Computed values

Y atom inserted into amorphous Ta4N5, relaxed from the largest voids, mean over sites
functional: RPBE on r²SCAN geometries
remark: the same calculation in r2SCAN missed its lab check; a learned potential made the glass; the glass settled further at some sites; single hops understate the barrier to diffusion
minimum migration energy for one hop: 1.95 eV
insertion energy at the transition state of the easiest hop, with respect to bulk Y: 0.40 eV

Y atom inserted into amorphous Ru50Ta50, relaxed from the largest voids, mean over sites
functional: PBEsol on r²SCAN geometries
remark: the same calculation in r2SCAN missed its lab check; a learned potential made the glass; single hops understate the barrier to diffusion
minimum migration energy for one hop: 2.01 eV

an extra Zn atom in amorphous W2N, relaxed from the largest voids, mean over sites
functional: PBEsol on r²SCAN geometries
remark: the same calculation in r2SCAN missed its lab check; a learned potential made the glass; single hops understate the barrier to diffusion
minimum migration energy for one hop: 1.50 eV
insertion energy at the transition state of the easiest hop, with respect to bulk Zn: 1.94 eV

Sb atom inserted into amorphous Ta2N, relaxed from the largest voids, mean over sites
functional: r2SCAN
remark: this method missed its lab check; a learned potential made the glass; other atoms move most in some hops; the glass settled further at some sites; some hops don't start from their lowest state; single hops understate the barrier to diffusion
minimum migration energy for one hop: 2.10 eV
insertion energy at the transition state of the easiest hop, with respect to bulk Sb: 2.51 eV